Simulation summary

r²SCAN gives ZnCuPtNi in F-43m a n(Ni 3d) per atom summed over filled states of 9.0, an occupied Ni 3d band centre relative to EF of -1.30 eV, a n(Pt 5d) per atom summed over filled states of 9.3, an occupied Pt 5d band centre relative to EF of -3.48 eV, a n(Cu 3d) per atom summed over filled states of 9.8 and an occupied Cu 3d band centre relative to EF of -2.61 eV.
r²SCAN+rVV10 gives ScBaSb in P4/nmm a n(Sb 5p) per atom summed over filled states of 4.5 and an occupied Sb 5p band centre relative to EF of -2.90 eV.
r²SCAN predicts that AlGaRhCo in F-43m has a n(Ga 4p) per atom summed over filled states of 2.3, an occupied Ga 4p band centre relative to EF of -4.47 eV, a n(Al 3p) per atom summed over filled states of 2.1 and an occupied Al 3p band centre relative to EF of -4.51 eV.
r²SCAN+rVV10 gives BiLa6S4 in Cmcm a n(La 5d) per atom summed over filled states of 2.1, an occupied La 5d band centre relative to EF of -2.70 eV, a n(La 4f) per atom summed over filled states of 0.2, an occupied La 4f band centre relative to EF of -2.24 eV, a n(Bi 6s) per atom summed over filled states of 1.6 and an occupied Bi 6s band centre relative to EF of -10.97 eV.
r²SCAN predicts that Rh5Ca2B2Sb in P4/mbm has a n(Rh 4d) per atom summed over filled states of 8.5, an occupied Rh 4d band centre relative to EF of -2.81 eV, a n(B 2p) per atom summed over filled states of 2.5, an occupied B 2p band centre relative to EF of -4.08 eV, a n(Sb 5s) per atom summed over filled states of 1.5 and an occupied Sb 5s band centre relative to EF of -10.68 eV.
r²SCAN+rVV10 predicts that HfAg3Te4 in P-43m has a n(Te 5p) per atom summed over filled states of 4.5 and an occupied Te 5p band centre relative to EF of -2.12 eV.
r²SCAN gives Bi2O(PO4) in C2/c a n(Bi 6s) per atom summed over filled states of 1.8, a normalized first moment of the occupied Bi 6s projected density of states about the VBM of -9.50 eV, a n(Bi 6p) per atom summed over filled states of 1.6, a normalized first moment of the occupied Bi 6p projected density of states about the VBM of -3.96 eV, a n(P 3p) per atom summed over filled states of 1.0 and a normalized first moment of the occupied P 3p projected density of states about the VBM of -6.56 eV.
r²SCAN+rVV10 predicts that C10H10Cl6N2Os in Ibam has a n(C 2p) per atom summed over filled states of 2.5, a normalized first moment of the occupied C 2p projected density of states about the VBM of -6.31 eV, a n(Cl 3p) per atom summed over filled states of 5.4 and a normalized first moment of the occupied Cl 3p projected density of states about the VBM of -3.16 eV.
r²SCAN gives RuMn8 in I4/mmm a n(Mn 3d) per atom summed over filled states of 5.6, an occupied Mn 3d band centre relative to EF of -3.12 eV, a n(Ru 4d) per atom summed over filled states of 7.6 and an occupied Ru 4d band centre relative to EF of -2.59 eV.
r²SCAN+U predicts that Y6NpO12 in R-3 has a n(Y 4d) per atom summed over filled states of 1.2, a normalized first moment of the occupied Y 4d projected density of states about the VBM of -2.11 eV, a n(Np 6d) per atom summed over filled states of 1.7, a normalized first moment of the occupied Np 6d projected density of states about the VBM of -3.37 eV, a n(Np 5f) per atom summed over filled states of 3.5 and a normalized first moment of the occupied Np 5f projected density of states about the VBM of -1.42 eV.
r²SCAN+rVV10 gives C13H16Cl3NO7 in P-1 a n(N 2p) per atom summed over filled states of 3.7, a normalized first moment of the occupied N 2p projected density of states about the VBM of -4.99 eV, a n(Cl 3p) per atom summed over filled states of 5.0 and a normalized first moment of the occupied Cl 3p projected density of states about the VBM of -2.71 eV.
r²SCAN gives Zr10VBi5 in I422 a n(Zr 4d) per atom summed over filled states of 3.2, an occupied Zr 4d band centre relative to EF of -1.61 eV, a n(V 3d) per atom summed over filled states of 3.8, an occupied V 3d band centre relative to EF of -1.45 eV, a n(Bi 6s) per atom summed over filled states of 1.6 and an occupied Bi 6s band centre relative to EF of -11.81 eV.
r²SCAN gives InPd3Ca3 in Cmcm a n(Pd 4d) per atom summed over filled states of 9.6, an occupied Pd 4d band centre relative to EF of -3.04 eV, a n(In 5s) per atom summed over filled states of 1.5, an occupied In 5s band centre relative to EF of -5.74 eV, a n(In 5p) per atom summed over filled states of 2.6 and an occupied In 5p band centre relative to EF of -2.46 eV.
r²SCAN+rVV10 gives C15H13N5O2 in Pc a n(C 2p) per atom summed over filled states of 2.8, a normalized first moment of the occupied C 2p projected density of states about the VBM of -5.34 eV, a n(H 1s) per atom summed over filled states of 0.7, a normalized first moment of the occupied H 1s projected density of states about the VBM of -6.38 eV, a n(O 2p) per atom summed over filled states of 4.7 and a normalized first moment of the occupied O 2p projected density of states about the VBM of -4.28 eV.
r²SCAN gives HgAg2HF6 in Pc a n(Ag 4d) per atom summed over filled states of 9.6, a normalized first moment of the occupied Ag 4d projected density of states about the VBM of -1.80 eV, a n(Hg 5d) per atom summed over filled states of 9.9, a normalized first moment of the occupied Hg 5d projected density of states about the VBM of -5.39 eV, a n(H 1s) per atom summed over filled states of 0.3 and a normalized first moment of the occupied H 1s projected density of states about the VBM of -8.03 eV.
r²SCAN gives TiPaAlO6 in P-31c a n(Al 3p) per atom summed over filled states of 0.6, a normalized first moment of the occupied Al 3p projected density of states about the VBM of -3.76 eV, a n(Pa 6d) per atom summed over filled states of 1.5, a normalized first moment of the occupied Pa 6d projected density of states about the VBM of -3.33 eV, a n(Pa 5f) per atom summed over filled states of 1.4 and a normalized first moment of the occupied Pa 5f projected density of states about the VBM of -1.88 eV.
r²SCAN predicts that Mn3Rh13 in Amm2 has a n(Mn 3d) per atom summed over filled states of 5.5, an occupied Mn 3d band centre relative to EF of -3.08 eV, a n(Rh 4d) per atom summed over filled states of 8.2 and an occupied Rh 4d band centre relative to EF of -3.01 eV.
r²SCAN+rVV10 predicts that AuO2F in C2221 has a n(Au 5d) per atom summed over filled states of 9.0, a normalized first moment of the occupied Au 5d projected density of states about the VBM of -3.47 eV, a n(O 2p) per atom summed over filled states of 4.1, a normalized first moment of the occupied O 2p projected density of states about the VBM of -4.92 eV, a n(F 2p) per atom summed over filled states of 5.6 and a normalized first moment of the occupied F 2p projected density of states about the VBM of -4.76 eV.
r²SCAN predicts that Zn3Y2Ca in P4/mmm has a n(Y 4d) per atom summed over filled states of 2.6, an occupied Y 4d band centre relative to EF of -1.71 eV, a n(Zn 3d) per atom summed over filled states of 10 and an occupied Zn 3d band centre relative to EF of -7.19 eV.
r²SCAN gives Rh6CaGe3Si in P-6m2 a n(Rh 4d) per atom summed over filled states of 8.4, an occupied Rh 4d band centre relative to EF of -2.66 eV, a n(Ge 4s) per atom summed over filled states of 1.4, an occupied Ge 4s band centre relative to EF of -9.23 eV, a n(Ge 4p) per atom summed over filled states of 2.8 and an occupied Ge 4p band centre relative to EF of -3.81 eV.
r²SCAN gives V2W4Mo in P1 a n(V 3d) per atom summed over filled states of 3.9, an occupied V 3d band centre relative to EF of -1.70 eV, a n(W 5d) per atom summed over filled states of 5.0, an occupied W 5d band centre relative to EF of -2.68 eV, a n(Mo 4d) per atom summed over filled states of 5.3 and an occupied Mo 4d band centre relative to EF of -2.69 eV.
r²SCAN gives In6MgCa5 in Immm a n(In 5s) per atom summed over filled states of 1.5, an occupied In 5s band centre relative to EF of -5.32 eV, a n(In 5p) per atom summed over filled states of 2.7 and an occupied In 5p band centre relative to EF of -1.86 eV.
r²SCAN gives Au5Bi2 in C2/m a n(Au 5d) per atom summed over filled states of 9.7, an occupied Au 5d band centre relative to EF of -4.39 eV, a n(Bi 6s) per atom summed over filled states of 2.0, an occupied Bi 6s band centre relative to EF of -11.06 eV, a n(Bi 6p) per atom summed over filled states of 3.2 and an occupied Bi 6p band centre relative to EF of -3.56 eV.
r²SCAN gives Au2Cu9Pt in P4/mmm a n(Pt 5d) per atom summed over filled states of 9.3, an occupied Pt 5d band centre relative to EF of -3.33 eV, a n(Cu 3d) per atom summed over filled states of 9.8, an occupied Cu 3d band centre relative to EF of -2.68 eV, a n(Au 5d) per atom summed over filled states of 9.7 and an occupied Au 5d band centre relative to EF of -5.25 eV.